Calculated properties

Crystal & Symmetry & Theory & Intraband plasma frequency [eV] & RMS Fermi velocity [×10⁵ m/s] & ρ$_{0}$ × λ [×10⁻¹⁶ Ω m²] & ħω_p,min [eV] & Maximum plasma frequency [eV] & ρ × λ (best axis) [×10⁻¹⁶ Ω m²] \\
\hline
La2Zn3Sn3 & Pmmm & DFT-r2SCAN & 4.84 & 6.95 & 15.5 & 4.39 & 5.32 & 13.4 \\